Crystal; Symmetry; Functional; Electronic DOS in a window of about ±0.4 eV centered on the Fermi energy [states/eV per atom]; Largest on-site spin moment [Bohr magnetons]
Bi2PdU; P4/nmm; DFT-HSE06; 0.448; 2.527